According to DFT-PBE, AgCuPdSn (Pmn21) has a N(E) within ~0.2 eV of E_F of 0.362 states/eV per atom.
According to PW91, the (001) face of C11b NbSi2 (12.2 Å thick layer) has a N(E) within ~0.2 eV of E_F of 0.366 states/eV per atom.
According to r2SCAN+rVV10, the (110) face of MnFeNi (I4mm, No. 107) (6.9 Å thick layer) (remark: not the ground state) has a N(E) within ~0.2 eV of E_F of 0.666 states/eV per atom, a spin polarization ratio near the Fermi energy of -41.97 % and a maximum site-projected spin moment of 3.903 μB.
According to DFT (LDA), the (110) face of CoNi2Al3 (P4/mmm, No. 123) (8.0 Å thick layer) has a N(E) within ~0.2 eV of E_F of 0.651 states/eV per atom.
According to DFT (LDA), the (11-20) face of CoPt (R-3m, No. 166) (5.3 Å thick layer) has a N(E) within ~0.2 eV of E_F of 1.339 states/eV per atom, a spin polarization ratio near the Fermi energy of -68.02 % and a maximum site-projected spin moment of 1.957 μB.
At the DFT-PBEsol level, a (10-11) film of ThCu2 (about 10 Å thick, with Al for the outermost Cu) shows a N(E) within ~0.2 eV of E_F of 0.733 states/eV per atom.
According to DFT-PBEsol, the (0001) face of Zr3N2 (R-3c, No. 167) (7.8 Å thick layer) (remark: doubtful) has a N(E) within ~0.2 eV of E_F of 0.564 states/eV per atom.
At the PBE+D3(BJ) level, the (0001) face of hcp Cu (19.1 Å thick layer) shows a N(E) within ~0.2 eV of E_F of 0.335 states/eV per atom.
At the DFT-PBE level, ZrVC2 (P4/mmm) shows a N(E) within ~0.2 eV of E_F of 0.473 states/eV per atom and a Fermi velocity averaged over the Fermi surface of 4.049 10⁵ m/s.
According to DFT (LDA), the (001) face of GaAl2 (C2/c, No. 15) (6.9 Å thick layer) (remark: doubtful) has a N(E) within ~0.2 eV of E_F of 0.317 states/eV per atom.
At the revPBE level, the (110) surface of Mg2PdZn (P4/mmm) (4.5 Å film) shows a N(E) within ~0.2 eV of E_F of 0.471 states/eV per atom.
According to DFT-PBEsol, the (100) face of C54 TiGe2 (3.7 Å thick layer) has a N(E) within ~0.2 eV of E_F of 0.671 states/eV per atom.